Calculated properties

α-quartz SiO2 (P3221), Al on Si's site next to interstitial Na, charge -1, spin 1/2, about C1 symmetry, nucleus: O with 2 Si at 1.59 to 1.73 Å and 1 Na at 2.43 Å, 1.73 Å from the atom with the most spin by DFT-HSE06 (remark: this charge is never the stable one) → isotropic ¹⁷O hyperfine constant A_iso -26.8 MHz, anisotropic ¹⁷O hyperfine coupling constant b (A∥ = a + 2b) -2.60 MHz, CQ(¹⁷O) -5.11 MHz, asymmetry parameter of the electric-field-gradient (EFG) tensor 0.61, local spin population from Voronoi analysis 0.021 electrons, PAW-sphere s spin population of the atom 0.003 electrons
rock-salt MgO, pair made of a B-for-Mg substitution and a Ti-for-Mg substitution (B_Mg–Ti_Mg), charge -1, spin 1, about Cs symmetry, nucleus: O with 5 Mg at 1.96 to 2.06 Å, 4.79 Å from the atom with the most spin by DFT-HSE06 → isotropic ¹⁷O hyperfine constant A_iso -24.9 MHz, anisotropic ¹⁷O hyperfine coupling constant b (A∥ = a + 2b) -3.44 MHz, CQ(¹⁷O) 1.41 MHz, asymmetry parameter of the electric-field-gradient (EFG) tensor 0.14, local spin population from Voronoi analysis 0.049 electrons, PAW-sphere s spin population of the atom 0.006 electrons
alpha-quartz GeO2 (P3121), pair made of a N-for-O substitution and a H interstitial defect (N_O–H_i), charge +1, spin 1/2, about C1 symmetry, nucleus: O with 2 Ge at 1.73 to 1.75 Å, 2.77 Å from the atom with the most spin by DD-PBE0 on HSE06 geometries → isotropic ¹⁷O hyperfine constant A_iso -5.45 MHz, anisotropic ¹⁷O hyperfine coupling constant b (A∥ = a + 2b) -3.93 MHz, CQ(¹⁷O) -7.55 MHz, local spin population from Voronoi analysis 0.018 electrons
theta-Al2O3 (C2/m), Mg-for-Al substitution (Mg_Al), charge 0, spin 1/2, on the Al site with 6 O at a mean 1.93 Å, about C1 symmetry, nucleus: O with 2 Al at 1.83 to 1.96 Å and 1 Mg at 2.12 Å, with the most spin by r²SCAN on HSE06 geometries (remark: HSE06, which gave the structure, may spread the hole too far; in a test radical the isotropic part was over 25% off the all-electron value) → isotropic ¹⁷O hyperfine constant A_iso -70.9 MHz, anisotropic ¹⁷O hyperfine coupling constant b (A∥ = a + 2b) -88.8 MHz
A-type La2O3, pair made of an Al-for-La substitution and a H interstitial defect (Al_La–H_i), charge 0, spin 1/2, about C1 symmetry, nucleus: O with 4 La at 2.33 to 2.39 Å, 2.39 Å from the atom with the most spin by r²SCAN on HSE06 geometries (remark: this charge is never the stable one; the cell is far too small for this state; in a test radical the isotropic part was over 25% off the all-electron value) → isotropic ¹⁷O hyperfine constant A_iso -4.17 MHz, anisotropic ¹⁷O hyperfine coupling constant b (A∥ = a + 2b) -4.00 MHz
wurtzite AlN (P63mc), O on N's site next to Ti on Al's site, charge 0, spin 1, about Cs symmetry, nucleus: O with 3 Al at 1.86 to 1.89 Å and 1 Ti at 2.16 Å, part of the defect, 2.16 Å from the atom with the most spin by DFT-HSE06 → isotropic ¹⁷O hyperfine constant A_iso 0.76 MHz, anisotropic ¹⁷O hyperfine coupling constant b (A∥ = a + 2b) 1.71 MHz, CQ(¹⁷O) 1.78 MHz, asymmetry parameter of the electric-field-gradient (EFG) tensor 0.15, local spin population from Voronoi analysis 0.074 electrons, site-projected net spin of p character (PAW sphere) 0.012 electrons
rutile SnO2, Cd-for-Sn substitution (Cd_Sn), charge 0, spin 1, about D2h symmetry, nucleus: O with 2 Sn at 2.04 Å and 1 Cd at 2.12 Å, 3.02 Å from the atom with the most spin, mean of 2 alike by DD-PBE0 on HSE06 geometries → isotropic ¹⁷O hyperfine constant A_iso -23.3 MHz, anisotropic ¹⁷O hyperfine coupling constant b (A∥ = a + 2b) -19.2 MHz, CQ(¹⁷O) 8.35 MHz, local spin population from Voronoi analysis 0.229 electrons
HfZrO4 (Pc), pair made of a N-for-O substitution and a Ti-for-Hf substitution (N_O–Ti_Hf), polar orthorhombic phase, Hf and Zr in alternate (001) planes, charge 0, spin 1/2, on the O site with 2 Hf and 1 Zr at a mean 2.11 Å, about C1 symmetry, nucleus: O with 2 Hf at 2.03 to 2.16 Å and 1 Zr at 2.16 Å, 2.69 Å from the atom with the most spin by PBEsol on HSE06 geometries (remark: this charge is never the stable one) → isotropic ¹⁷O hyperfine constant A_iso -10.0 MHz, anisotropic ¹⁷O hyperfine coupling constant b (A∥ = a + 2b) -8.31 MHz, CQ(¹⁷O) 1.47 MHz, local spin population from Voronoi analysis 0.052 electrons
monoclinic HfO2 (P21/c), Ca on Hf's site next to a vacancy of O, charge +1, spin 1/2, on the O site with 3 Hf at a mean 2.08 Å, about C1 symmetry, nucleus: O with 2 Hf at 2.12 to 2.23 Å and 1 Ca at 2.26 Å, with the most spin by r²SCAN on HSE06 geometries (remark: this charge is never the stable one; in a test radical the isotropic part was over 25% off the all-electron value) → isotropic ¹⁷O hyperfine constant A_iso -85.8 MHz, anisotropic ¹⁷O hyperfine coupling constant b (A∥ = a + 2b) -110 MHz
monoclinic ZrO2 (P21/c), Ge on Zr's site next to La on Zr's site, charge 0, spin 1/2, about C1 symmetry, nucleus: O with 1 Ge at 1.87 Å, 1 O at 2.15 Å, 1 Zr at 2.17 Å and 1 La at 2.52 Å, 2.15 Å from the atom with the most spin by DFT-HSE06 (remark: a lower, rearranged state exists) → isotropic ¹⁷O hyperfine constant A_iso -63.0 MHz, anisotropic ¹⁷O hyperfine coupling constant b (A∥ = a + 2b) -67.0 MHz, CQ(¹⁷O) 7.25 MHz, asymmetry parameter of the electric-field-gradient (EFG) tensor 0.34, local spin population from Voronoi analysis 0.409 electrons, PAW-sphere s spin population of the atom 0.010 electrons
c-In2O3, Os-for-In substitution (Os_In), charge +3, spin 1, on the In site with 6 O at a mean 2.19 Å, about C2 symmetry, nucleus: O with 1 Os at 2.08 Å and 3 In at 2.16 to 2.30 Å, 2.08 Å from the atom with the most spin, mean of 2 alike by DD-PBE0 on HSE06 geometries → isotropic ¹⁷O hyperfine constant A_iso 1.89 MHz, anisotropic ¹⁷O hyperfine coupling constant b (A∥ = a + 2b) -2.48 MHz, CQ(¹⁷O) -2.84 MHz, local spin population from Voronoi analysis 0.027 electrons
beta-Ga2O3 (C2/m), Se on O's site, charge +3, spin 1/2, on the O site with 3 Ga at a mean 1.91 Å, about C1 symmetry, nucleus: O with 3 Ga at 1.81 to 1.94 Å, 2.98 Å from the atom with the most spin by PBEsol on HSE06 geometries (remark: this charge is never the stable one) → isotropic ¹⁷O hyperfine constant A_iso -7.79 MHz, anisotropic ¹⁷O hyperfine coupling constant b (A∥ = a + 2b) -7.26 MHz, CQ(¹⁷O) 6.20 MHz, local spin population from Voronoi analysis 0.046 electrons
zircon-type HfSiO4, pair made of a F-for-O substitution and an Y-for-Hf substitution (F_O–Y_Hf), charge +1, spin 1/2, about Cs symmetry, nucleus: O with 1 Si at 1.63 Å and 2 Hf at 2.13 to 2.25 Å, 2.72 Å from the atom with the most spin, mean of 2 alike by r²SCAN on HSE06 geometries (remark: in a test radical the isotropic part was over 25% off the all-electron value) → isotropic ¹⁷O hyperfine constant A_iso -6.22 MHz, anisotropic ¹⁷O hyperfine coupling constant b (A∥ = a + 2b) -8.09 MHz
rutile TiO2 (P42/mnm), Mo-for-Ti substitution (Mo_Ti), charge +1, spin 1/2, about Cs symmetry, nucleus: O with 2 Ti at 1.95 to 2.01 Å and 1 Mo at 1.98 Å, 1.98 Å from the atom with the most spin, mean of 2 alike by DD-PBE0 on HSE06 geometries (remark: its structure isn't quite that of the measured centre) → isotropic ¹⁷O hyperfine constant A_iso 2.15 MHz, anisotropic ¹⁷O hyperfine coupling constant b (A∥ = a + 2b) -6.56 MHz, CQ(¹⁷O) -1.68 MHz, local spin population from Voronoi analysis 0.041 electrons
zircon (ZrSiO4), pair made of a La-for-Zr substitution and an O monovacancy (La_Zr–V_O), charge +2, spin 1/2, about C1 symmetry, nucleus: O with 1 Si at 1.60 Å, 1 Zr at 2.15 Å and 1 La at 2.44 Å, 2.43 Å from the atom with the most spin by DD-PBE0 on HSE06 geometries (remark: the defect's images may have set the spin's place) → isotropic ¹⁷O hyperfine constant A_iso -5.35 MHz, anisotropic ¹⁷O hyperfine coupling constant b (A∥ = a + 2b) -15.6 MHz, CQ(¹⁷O) 3.50 MHz, local spin population from Voronoi analysis 0.085 electrons